orthorhombic Ba$_{2}$SrIr in Immm, no. 71 / r2SCAN+rVV10 / mean Ba Bader volume 42.4 Å3 / mean Sr Bader volume 47.2 Å3 / mean Ir Bader volume 49.0 Å3